Calculated properties

Calculations on a neutral vacancy on the N sublattice (VN) (next to 6 Sc) in YSc7N8 in Fm-3m (32-atom cell, from the pure elements) with PET-MAD-S 1.6 (machine-learned potential) yield a formation energy of 4.43 eV.

Calculations on a neutral Ir-on-Ga antisite (IrGa) (11-fold site) in ZrIrGa5 in P4/mmm (28-atom cell, from the pure elements) with DFT-r2SCAN yield a formation energy of -0.16 eV.

Calculations on a neutral vanadium-on-Zn antisite in VPd9Zn2 in P4/mmm (48-atom cell, from the pure elements) with DFT (LDA) (remark: doubtful: it includes the strain energy of another functional's geometry) yield a formation energy of -0.23 eV.

Calculations on a neutral vacancy on the O sublattice (VO) (next to 1 Mg and 2 Si) in a sheet of MgSnSi2O6 (30-atom cell, from the pure elements) with DFT-HSE06 (remark: doubtful: it includes the strain energy of another functional's geometry) yield a formation energy of 6.33 eV.

Calculations on a neutral vacancy on the O sublattice (VO) (site 4 of 4) in MgCrP2O7 in C2 (33-atom cell, from the pure elements) with DFT-HSE06 yield a formation energy of 4.45 eV.

With r2SCAN+D3(BJ)-ATM, we obtain for a neutral Mg vacancy (site 2 of 3) in CaMg5Sc4 in P4/mmm (40-atom cell, from the pure elements) a formation energy of 1.64 eV.

With WC, we obtain for a neutral Nb interstitial (Nb_i) in Nb2VWC3 in R3m (28-atom cell, from the pure elements) (remark: doubtful: it includes the strain energy of another functional's geometry) a formation energy of 4.00 eV.

Calculations on a neutral vacancy on the Ni sublattice (v_Ni) in SrVNiAs2 in I-4m2 (25-atom cell, from the pure elements) with DFT-r2SCAN yield a formation energy of 1.07 eV.

Calculations on a neutral Ni-on-Pt antisite (NiPt) in Co2PtNi in I4/mmm (36-atom cell, from the pure elements) with DFT-r2SCAN yield a formation energy of 0.50 eV.

Calculations on a neutral interstitial N atom (N_i) in C15 LuRh2 (24-atom cell, Lu-rich) with DFT-PBEsol yield a formation energy of 0.79 eV.

With DFT-HSE06, we obtain for a neutral Bi-on-Y antisite (BiY) in Y4Bi3 in I-43d (28-atom cell, Y-rich) (remark: doubtful: it includes the strain energy of another functional's geometry) a formation energy of 3.48 eV.

With DFT-HSE06, we obtain for a neutral Te-on-Se antisite (TeSe) in ordered W0.75Mo0.25Se0.5Te1.5 in P-6m2 (36-atom cell, from the pure elements) (remark: doubtful: it includes the strain energy of another functional's geometry) a formation energy of 0.56 eV.

Calculations on a neutral Co-on-Ni antisite (CoNi) in Fe4Co3Ni in Pmmm (32-atom cell, from the pure elements) with DFT-PBEsol yield a formation energy of -0.27 eV.

Calculations on a neutral Ni-on-Al antisite (12-fold site) in Ti6Ni7Al16 in Fm-3m (29-atom cell, from the pure elements) with BEEF-vdW yield a formation energy of 0.30 eV.

With DFT-r2SCAN, we obtain for a neutral Ta-on-Hf antisite (TaHf) in ordered HfTa0.5Nb1.5C3 in P-3m1 (36-atom cell, from the pure elements) a formation energy of 0.94 eV.

Calculations on a neutral interstitial H atom (H_i) in ordered Ga0.5Al0.5N in P4/nmm (32-atom cell, from the pure elements) with DFT (LDA) (remark: doubtful: it includes the strain energy of another functional's geometry) yield a formation energy of 2.33 eV.